Computed values

Q: What does HSE06 ΔSCF on r2SCAN+rVV10 geometries give for an F atom (bonded to Ta, and to Hf of the surface; F-Ta 2.05 Å, F-surface Hf 2.15 Å) of intact adsorbed TaF5 on amorphous HfO$_{2}$ bearing 6.7 OH groups per square nanometer (adsorption density 0.84 nm⁻²) (remark: not checked against measurements; one small patch, and a learned potential made the glass)?
A: The core-level F 1s binding-energy shift (relative to F bonded to Ta in gaseous TaF5, a mean over 5 such atoms) is -2.71 eV.